Simulation summary

Crystal & Symmetry & System & Functional & Magnetic moment of O [μB] \\
\hline
Co & Fm$\bar{3}$m & atomic O_ads on the (111) face, surface: vicinal (332) (unreconstructed), step: B (close-packed, triangular microfacet), terrace width: 11.3 Å, coverage: 1 O/7.3 Å of step, site: mid-terrace fcc hollow, coordination: 3 Co_terrace & DFT-PBEsol & 0.1 \\